First-principles data

amorphous In-Ga-Zn oxide (In:Ga:Zn = 1:3:2), In atom (bonded to 4 O; to 5 O without the defect; 2.63 Å from the defect) at interstitial H (charge -1; as a hydroxyl; nearest metals Ga at 2.4 Å, Zn at 2.5 Å, In at 2.6 Å, Zn at 2.8 Å and Zn at 2.8 Å) by LAK on r2SCAN geometries (remark: such values missed their lab check, which had only other elements; a learned potential made the glass; metals trap two of the electrons, and in HSE06 such forms are almost never as stable as charge +1) → QCC C_Q for In-115 -257 MHz
clean (-111) face of HfO2 in the monoclinic phase, surface O atom (bonded to W of the adsorbate; 2.7 Å above the adsorbate-free surface's top heavy atom) beside the adsorbed product of the step WF5* → WF4* + F* (earlier: WF6 dissociates at its bond to F), adsorbed at an areal density of 0.76/nm² by HSE06 ΔSCF on r2SCAN+rVV10 geometries (remark: its lab check passed, but had no case like this; the product may have lower forms; less sure, as electrons probably drifted into a level that the hole pulls down) → binding energy Eb of the oxygen 1s level with respect to the vacuum level of the surface without adsorbates (calibrated to one measured line) 536.91 eV, O 1s chemical shift referenced to the substrate's own O 1s line 1.43 eV
bare GaAs(110), surface As atom (bonded to H and 3 Ga; 0.4 Å below the adsorbate-free surface's top heavy atom) beside the adsorbed product of the step H2 → H* + H* (H2 dissociates at a bond to H), coverage 0.74 per nm² by PBEsol ΔSCF on r2SCAN+rVV10 geometries (remark: its lab check passed, but had no case like this; the product may have lower forms) → As 3d5/2 chemical shift referenced to the substrate's own As 3d5/2 line 0.61 eV
(101) surface of α-cristobalite SiO2 with 4.9 Q³ silanols/nm², band of the Si-O stretch of OH bonded to Si (the higher in wavenumber of 2 such; one mode per cell) at the reacting site after the step O-SiMe3* + SiH(NMe2)3 → O-SiH(NMe2)2* + SiMe3(NMe2) (earlier: SiMe3(NMe2) binds at O-H and loses NMe2 as HNMe2), computational cell 1.6 nm² in area by r2SCAN+rVV10 (remark: not checked against measurements; the product may have lower forms) → infrared intensity per cell for polarization perpendicular to the surface 130 km/mol